Task: estimate the r²SCAN result for W<sub>64</sub>N<sub>36</sub> glass (remark: a learned potential made the glass; this method failed its lab check).
Answer: total thermal conductivity (300 K) 3.71 W m⁻¹ K⁻¹, electron thermal conductivity at 300 K 3.18 W m⁻¹ K⁻¹ and lattice component of the thermal conductivity at 300 K 0.53 W m⁻¹ K⁻¹

Task: estimate the r²SCAN result for glassy Zr<sub>68</sub>Si<sub>32</sub> (remark: a learned potential made the glass; this method failed its lab check).
Answer: total thermal conductivity (300 K) 4.18 W m⁻¹ K⁻¹, electron thermal conductivity at 300 K 3.67 W m⁻¹ K⁻¹ and lattice component of the thermal conductivity at 300 K 0.51 W m⁻¹ K⁻¹